{"compound": "elementary step SiHCH₃* → SiCH₃* + H* at the Co/Si-terminated (110) surface of CoSi₂", "method": "harmonic transition-state theory on rev-vdW-DF2", "remark": "this method missed its lab check on barriers", "log10 of the forward rate constant in s⁻¹ at 200 °C": 11.8, "log10 of the forward rate constant in s⁻¹ at 300 °C": 12.1, "log10 of the forward rate constant in s⁻¹ at 400 °C": 12.3, "log10 of the reverse rate coefficient in s⁻¹ per surface site at 300 °C, for unit coverages of the reacting species": 8.6}